Compound; Symmetry; Functional; Result
AgZnF5; P-1; r2SCAN meta-GGA; "average Bader volume of Ag 13.9 Å3; average Bader volume of Zn 8.7 Å3; average Bader volume of F 14.3 Å3"
BaTeSe2; C222; r²SCAN+rVV10; formation energy per atom -1.1 eV per atom
Pt2AuZn5; I4/mmm; r2SCAN meta-GGA; "imaginary part of the interband dielectric function at 0.5 eV 80; imaginary part of the interband dielectric function at 0.75 eV 41; imaginary part of the interband dielectric function at 1 eV 27; imaginary part of the interband dielectric function at 1.25 eV 30; imaginary part of the interband dielectric function at 1.5 eV 18; imaginary part of the interband dielectric function at 2 eV 8.3"
Ca2Pd3AlSi4; P-4m2; r2SCAN meta-GGA; density of states at the Fermi level 0.36 per eV per atom